Simulation summary

LDA gives a sheet of Al4N3Cl3 (on the lattice of Ga4N3Cl3) a conduction-band effective mass of 0.45 m_0.

PET-MAD-S 1.6 (machine-learned potential) predicts that Si2GeSn (P-4m2) (+1% biaxial strain in the (110) plane, other dimensions held) has an energy relative to the unstrained structure of 2.325 meV/atom and an average in-plane stress (σxx + σyy)/2 (tensile > 0) of 1.481 GPa.